Calculated properties

Compound, Symmetry, System, Functional, Result, experimental value
Ta5Bi3K8O24, Pm-3m, -, DFT (r2SCAN), compression modulus 173 GPa, -
VCuLi2S4, I-42m, -, DFT (r2SCAN), compression modulus 47 GPa, -
α-MnS, -, -, "HSE06, on the structure from r2SCAN+rVV10, of the electrons alone, at long wavelengths", double refraction 0.000; n 2.663, "refractive index 2.7 (at 589 nm, 298 K)"
GaZnON, R3m, "temperature: 300, grain: 20", hybrid DFT (HSE06), "lattice thermal conductivity (LTC) along the highest-LTC direction, HSE06-BTE, 300 K 61.83 W/m·K; isotopically pure mean κL at 300 K (HSE06, BTE) 64.87 W/m·K; τ_4ph⁻¹/τ_tot⁻¹ for heat-carrying phonons at T = 300 K (HSE06, Boltzmann equation) 5.3 %; phonon mean free path at 50% cumulative lattice thermal conductivity at 300 K (BTE, HSE06) 194.7 nm; BTE-calculated a-axis lattice thermal conductivity κL at T = 300 K at the HSE06 level 61.83 W/m·K; κph,b (300 K, HSE06 BTE) 61.83 W/m·K", -